DFT results

Formula; Space group; Case; Method; Remark; Formation energy [eV per atom]
ScSbS; P4/nmm; -; DFT-PBEsol; -; -1.1
Ti10PdPt; C2/m, #12; -; DFT (r2SCAN); -; -0.3
Zr4Ta4SiGe3; Pm, #6; -; hybrid DFT (HSE06); -; -0.8
TaAg3; P4/nmm, #129; -; hybrid DFT (HSE06); doubtful: it includes the strain energy of another functional's geometry; 0.1
Ti4TaC5; I4/m, #87; -; DFT (r2SCAN); -; -1.0
Hf4TiV; Amm2, #38; -; r²SCAN+rVV10; doubtful: it includes the strain energy of another functional's geometry; 0.1
Ge7STe6; R-3m; -; PET-OMAD-S (machine-learned potential); -; -0.1
ZrNiGa; P6_3/mmc, #194; -; OFR2; -; -0.6
GaN4; C2/m, #12; -; hybrid DFT (HSE06); -; 0.8
Ti5Se6; R-3m, #166; -; r²SCAN+rVV10; -; -1.1
TaMoN2; Pmm2, #25; Pmm2 ordering, 33% unlike pairs; LAK; doubtful: it includes the strain energy of another functional's geometry; -0.8
NiAg2CuSn4; C2/m, #12; -; SevenNet-l3i5 (machine-learned potential); -; -0.1
CoPt12Li3; P4/mmm, #123; -; DFT (r2SCAN); doubtful: it includes the strain energy of another functional's geometry; -0.4
AuCu2Al; P4/mmm, #123; -; AM05; doubtful: it includes the strain energy of another functional's geometry; -0.2
Zr2TiS6; P-31c, #163; -; rev-vdW-DF2; -; -1.6
Cd2Zn6SeSTe6; Cm, #8; -; hybrid DFT (HSE06); -; -0.7